{"formula": "Pt2AgNiSi4", "sg": "Pm, No. 6", "xc": "LAK", "D(E) averaged from about 0.2 eV below to about 0.2 eV above EF [states/eV per atom]": 0.304}